Simulation summary

crystal  space group  system  theory  remark  result
Ga3GeSe2  Immm  -  HSE06  -  bulk modulus 63 GPa
Ga$_3$PAs$_2$  #119  +2.4% biaxial strain in the (001) plane, other dimensions held  r2SCAN  -  ΔE vs. the undeformed cell 12.84 meV per atom; average in-plane stress (tensile positive) 3.872 GPa
TlPbCsCl$_6$  #149  +2% biaxial strain in the (11-20) plane  LDA  doubtful: it relaxed to a cell whose proportions differ from the given one's by over 8%  cell volume per atom 33.9 Å^3/atom
CsScC2S6  R-3  -  PET-OMat-S (machine-learned potential)  -  bulk modulus 21 GPa
ordered In$_{0.4}$Al$_{0.6}$P  #119  -  PET-MAD-S 1.6 (machine-learned potential)  -  C$_{44}$ 52.48 GPa; Poisson's ratio (Voigt–Reuss–Hill average) 0.270; Vickers hardness H$_V$ from an empirical formula 6.045 GPa; longitudinal wave speed c$_L$ in a polycrystal 6.078 km s⁻¹; polycrystalline shear wave velocity 3.413 km s⁻¹; Debye temperature derived from elastic moduli 400.6 K
PbCl$_4$  #121  at 1.5 GPa  sX-LDA  without LO-TO splitting  ω$_{max}$(Γ) 355 1/cm
Zn4AlGa3O10  Fmm2  -  r2SCAN  without LO-TO splitting  ω$_{max}$(Γ) 792 1/cm
AlTi$_2$LaC  #123  -  WC  -  density of electronic states g(E) within roughly 0.2 eV on either side of the Fermi level 0.993 states/eV per atom